| formula | case | functional | remark | Eth (thermochemical, 0 K) [eV] |
|---|---|---|---|---|
| gas-phase electron-impact dissociative ionization e + HO2 → OH⁺ + O + 2e | parent molecule: hydroperoxyl radical | r2SCAN-D4//ωB97X-D3(BJ) | not checked against measurements | 15.94 |